{"compound": "F-43m BeSe(110) on Pna21 CdP2(110), fit 2", "method": "r2SCAN+rVV10", "work of separation [J/m²]": 0.501, "shortest distance across [Å]": 2.15, "interface dipole [eV]": 0.308}
{"compound": "L12 YAl3 (211) surface", "method": "r2SCAN meta-GGA", "work function [eV]": 3.79}
{"compound": "CdZnTe2(100) [zincblende (110)]/AgInTe2(110) junction", "method": "r2SCAN+rVV10", "work of separation [J/m²]": 0.783, "shortest distance across [Å]": 2.62, "interface dipole [eV]": 0.0191}
{"compound": "Ba/ZrO2 stack", "method": "r2SCAN meta-GGA", "remark": "a learned potential made the glass; this method failed a lab check: effective work function on HfO₂", "effective work function [eV]": 3.59}